{"formula": "Ta2Nb4As3P3", "sg": "P1", "case": "Zr substituting for Nb (site 3 of 4), 1 in 16", "xc": "r2SCAN meta-GGA", "DOS near EF (about ±0.4 eV) [states/eV per atom]": 0.291}